Calculated properties

r2SCAN+rVV10 run on W2Te3Se (Pm) finished: W rms displacement from equilibrium along a, ⟨u_a²⟩^(1/2), at 298 K = 0.062 Å, root-mean-square displacement of tungsten atoms along b at 298 K = 0.074 Å, u_rms,∥c(W, 298 K) = 0.089 Å, Te rms displacement from equilibrium along a, ⟨u_a²⟩^(1/2), at 298 K = 0.079 Å, root-mean-square displacement of tellurium atoms along b at 298 K = 0.080 Å, u_rms,∥c(Te, 298 K) = 0.095 Å